DFT results

SG4 run on Y3Sc2AlN6(010) slab (C2/m), 14.7 Å thick layer (remark: doubtful: it includes the strain energy of another functional's geometry) finished: surface energy γ = 2.38 J m⁻²
HSE run on MnFe2Co3 (Cmmm), (010) surface, 6.0 Å film (remark: doubtful: it includes the strain energy of another functional's geometry) finished: surface energy γ = 2.18 J m⁻²
GGA-PBEsol run on WAlO4(010) slab (P2_1/c), 6.8 Å thick layer finished: surface energy γ = 1.15 J m⁻²
r²SCAN+SOC run on Pd3CuIn2(110) slab (P4/mmm), 6.9 Å thick layer (remark: doubtful: it includes the strain energy of another functional's geometry) finished: surface energy γ = 0.95 J m⁻²